First-principles data

Formula, Symmetry, Case, Method, Remark, Formation energy relative to that of interstitial O next to a vacancy of Al [eV]
Al2Pt, No. 225, O at a vacancy of Pt near Pt on Al's site, DFT (PBEsol), not checked against measurements, -1.14